At the r2SCAN+rVV10 level, GaGeSbSe4 in R3m shows a formation energy per atom of -0.32 eV/atom.

At the HSE06 hybrid DFT level, CuLaSi₃ in I4mm, #107 shows a formation energy per atom of -0.41 eV/atom.

At the HSE06 hybrid DFT level, Cd3MnSe4 in R3m (remark: not the ground state) shows a formation energy per atom of -0.83 eV/atom.

According to rev-vdW-DF2, BBiCaS₄ in C2/m, #12 has a formation energy per atom of -0.99 eV/atom.

According to DFT (PBEsol), Cd5ZnS4Se2 in P3m1 has a formation energy per atom of -0.62 eV/atom.

At the SevenNet-0 (machine-learned potential) level, Sr5Te4Se in C2/m shows a formation energy per atom of -1.81 eV/atom.

At the r2SCAN meta-GGA level, AuZn₄Zr in P6/mmm, #191 shows a formation energy per atom of -0.30 eV/atom.

At the r2SCAN meta-GGA level, Cu₄MgSn in F4̄3m, #216 shows a formation energy per atom of -0.12 eV/atom.

According to HSE06 hybrid DFT, BeCdTe₄Zn₂ in R3m, #160 (remark: doubtful: it includes the strain energy of another functional's geometry) has a formation energy per atom of -0.53 eV/atom.

At the vdW-DF-cx level, HfP₂Si₂Ta in P4mm, #99 (remark: doubtful: it includes the strain energy of another functional's geometry) shows a formation energy per atom of -0.78 eV/atom.

At the SCAN level, In₂Mg₆Pt in P6̄2m, #189 shows a formation energy per atom of -0.46 eV/atom.

According to SevenNet-0 (machine-learned potential), tantalum(V) oxide in Cmmm, #65 has a formation energy per atom of -2.89 eV/atom. When Ta2O5 (orthorhombic) is measured, the formation enthalpy is -2048 kJ/mol, or -3.032 eV/atom.

According to PET-MAD-S 1.6 (machine-learned potential), Ba2Zn3Al in Cm has a formation energy per atom of -0.23 eV/atom.

According to LAK, hexagonal zinc metatitanate has a formation energy per atom of -2.76 eV/atom. Experiment gives it a formation enthalpy of -309.1 kcal/mol (298 K).

At the PET-OMat-S (machine-learned potential) level, AsIn₆P₂Sb₃ in P3m1, #156 shows a formation energy per atom of -0.12 eV/atom.

At the r2SCAN meta-GGA level, PdSiTa in P6̄2m, #189 shows a formation energy per atom of -0.55 eV/atom.

At the DFT-LDA level, A15 AlV₃ (remark: doubtful) shows a formation energy per atom of -0.13 eV/atom.

At the HSE06 hybrid DFT level, AsCa₂ClMg₂Se₂ in Imm2, #44 shows a formation energy per atom of -1.60 eV/atom.

At the DFT (PBEsol) level, Au₄SbSr in F4̄3m, #216 shows a formation energy per atom of -0.41 eV/atom.

According to MS-B86bl, HfMgSb in P4/nmm, #129 has a formation energy per atom of -0.46 eV/atom.

At the optB88-vdW level, tungsten monophosphide in P6̄m2, #187 shows a formation energy per atom of -0.36 eV/atom.

According to r2SCAN meta-GGA, AuF₆La in Fm3̄m, #225 has a formation energy per atom of -2.54 eV/atom.

At the r2SCAN meta-GGA level, MoRh₆W in P6̄m2, #187 shows a formation energy per atom of -0.27 eV/atom.

According to DFT (PBEsol), CaScTaIr2 in I-4m2 has a formation energy per atom of -0.56 eV/atom.

According to vdW-DF-C09, Ba₄Cl₅Sb in Immm, #71 has a formation energy per atom of -2.47 eV/atom.

According to HSE06 hybrid DFT, AsGeHgP in I2₁2₁2₁, #24 (remark: doubtful: it includes the strain energy of another functional's geometry) has a formation energy per atom of -0.02 eV/atom.

According to r2SCAN meta-GGA, Mg2VO4 in C2/m has a formation energy per atom of -2.73 eV/atom.

At the r2SCAN+rVV10 level, Hg₃STe₂ in Cmc2₁, #36 shows a formation energy per atom of -0.18 eV/atom.

At the DFT (PBEsol) level, corundum-type In2O3 in R-3c shows a formation energy per atom of -1.62 eV/atom. In experiments on In2O3 (R-3c), the formation enthalpy is -925.92 kJ/mol (α, 298 K).

At the r2SCAN meta-GGA level, BrCl₅Cs₂Li₄ in I4̄2m, #121 shows a formation energy per atom of -2.07 eV/atom.

According to r2SCAN+D3(BJ)+SOC, AuC₂SnZr₄ in P6̄m2, #187 has a formation energy per atom of -0.88 eV/atom.

According to LDA+SOC, Sc2SbTe in R-3m (remark: doubtful: it includes the strain energy of another functional's geometry) has a formation energy per atom of -1.11 eV/atom.